DFT results

formula	space group	case	theory	result
Ni6PdCoGe4Si4	Cm, #8	-	rSCAN	DOS within ~0.4 eV of EF 0.309 states/eV per atom
indium arsenide	-	(110) thin film, ~11 Å thick, outermost As replaced by Sb	PBE0@PBE	calculated bandgap 1.6 eV
Sn3HfSe2S6	-	isolated sheet	PBE	calculated bandgap 0.6 eV
cubic zinc sulfide	-	neutral oxygen in an interstitial position, 32-atom supercell, S-rich conditions	PBEsol	formation energy E_f 0.2 eV
Zr3CN2	P-3m1, #164	tin substituting for zirconium (next to 3 C and 3 N), 1 out of 12	SevenNet-0 (machine-learned potential)	substitution energy E_sub 4.9 eV
CdI2-type iron(II) iodide	-	-	LDA	magnetic moment per atom 1.3 μB per atom
Au2Ni3Fe3	P2/m, #10	-	PET-OMat-S (machine-learned potential)	formation energy per atom 0.1 eV atom⁻¹
germanium	-	substitutional gallium dopant, 1 out of 32	PET-OMat-S (machine-learned potential)	substitution energy E_sub 0.1 eV
lead sulfide	-	(001) thin film, roughly 12 angstroms thick	optB86b-vdW	EA 3.2 eV
SnSi7C8	R3m, #160	-	r2SCAN	calculated largest Eg near the Fermi energy 0.689 eV; calculated E_LUMO − E_HOMO 0.689 eV
YSc4N5	I4/m	(001) surface, 9.1 Å film	LDA	ionization potential 3.8 eV
chalcopyrite silver aluminum selenide	-	(110) surface plane, 8.5 Å thin film	PBEsol	EA 4.1 eV